Computed values

crystal & symmetry & case & theory & result \\
\hline
(110)-oriented Heusler Co$_2$TiSn surface & - & Co$_2$TiSn-terminated, with Co$_2$TiSn beneath & r²SCAN & displacement of surface cobalt atoms away from the middle of the slab -0.12 Å; displacement of surface titanium atoms away from the middle of the slab -0.09 Å; displacement of surface tin atoms away from the middle of the slab 0.21 Å \\
(110)-oriented Mg$_6$Ga$_2$N surface & Fm-3m & terminated by a half-occupied layer of Mg, with Mg$_2$Ga$_2$N beneath & r²SCAN & displacement of surface magnesium atoms away from the middle of the slab -0.20 Å \\